First-principles data

Within PBEsol, the (101̄1) surface plane of hexagonal BaCuGe in P6₃/mmc, no. 194 is found to have a γ_surf of 0.79 J/m².
Within r2SCAN, the (110) surface plane of tetragonal Mg₁₅NiO₁₆ in P4₂/mmc, no. 131 (spin polarization neglected) (remark: perhaps lowered by a distortion) is found to have a γ_surf of 0.15 J/m².
rhombohedral Bi₂Sn₃Se₆ in R3̄m, no. 166 was studied in r²SCAN+rVV10, where its V/N equals 27.9 Å³/atom.
Within r²SCAN+rVV10, cubic Sr₄Sb₆O₁₉ in I23, no. 197 is found to have a V/N of 14.0 Å³/atom.
Li2BeO2 in I-42d was studied in r2SCAN, where its mass per unit volume equals 2.36 g/cc, its ΔE vs. competing phases equals -9 meV atom⁻¹ and its cohesive energy per atom equals 4.92 eV atom⁻¹.
Within r2SCAN, rhombohedral Sc₂Co₃Ga in R3̄m, no. 166 is found to have a mass per unit volume of 6.39 g/cc, a ΔE vs. competing phases of 22 meV atom⁻¹, a cohesive energy per atom of 4.57 eV atom⁻¹ and a total DOS at the Fermi energy of 0.69 per eV per atom.
The (001) surface plane of tetragonal RaBa₃SrO(O₂)₄ in I4mm, no. 107 was studied in HSE06, as a correction to r²SCAN, where its electron affinity (EA) from the HSE06 hybrid functional equals 1.79 eV.
hexagonal ErCl₂ in P6₃/mmc, no. 194 was studied in r²SCAN+D4, where its mass per unit volume equals 5.27 g/cc and its ΔE vs. competing phases equals 48 meV atom⁻¹.
Li3Ba4ZrSi4 in P-42m was studied in r²SCAN+rVV10, where its theoretical bandgap energy equals 0.00 eV.
Within r²SCAN+U+rVV10, triclinic CuTc₂O₈ in P1̄, no. 2 is found to have a maximum magnetic moment on an individual atom of 0.74 Bohr magnetons, a volume magnetization μ_0M of 0.00 T and an E(lowest non-FM order) − E(FM) of -3 meV per magnetic atom.
Within r2SCAN, the (112̄0) surface plane of trigonal Hf₂Zr₆N in P3̄m1, no. 164 is found to have a workfunction of 3.15 eV.
Within band alignment in G0W0 (on r²SCAN's bands), the (010) surface plane of orthorhombic RbTaNb₂O₈ in Cmc2₁, no. 36 is found to have a G0W0 ionization potential of the most stable surface of 6.52 eV and a G0W0 electron affinity of 1.67 eV.
Within r2SCAN, orthorhombic B₂CS in Pmc2₁, no. 26 is found to have a mass per unit volume of 3.08 g/cc, a ΔE vs. competing phases of 104 meV atom⁻¹ and a cohesive energy per atom of 5.93 eV atom⁻¹.
Within r2SCAN, tetragonal LuIr₄B₄ in I4₁/acd, no. 142 is found to have a magnetic moment per atom of 0.00 μB per atom.
Within HSE06+MBD-FI (on r²SCAN+rVV10's structures), trigonal GaAlS₃ in P321, no. 150 (scheme: MBD-FI, parts: layers) is found to have a HSE06 exfoliation energy per unit area with many-body dispersion (MBD-FI) of 9.2 meV/Å².
LiGaO2 in Pnma was studied in r²SCAN+rVV10, where its magnetic moment per atom equals 0.00 μB per atom.